Calculated properties

When GeSi5 [I-4m2] is calculated with PBEsol on HSE06 bands+SOC (remark: doubtful), the c-axis electron mobility μ_n (300 K) is 1106 cm²/Vs and the electron mobility parallel to the applied stress at room temperature is 1106 cm²/Vs.

When 1T-HfS2 [P-3m1] (at 3 GPa) is calculated with PBEsol on HSE06 bands+SOC (remark: doubtful), the c-axis electron mobility μ_n (300 K) is 17.23 cm²/Vs.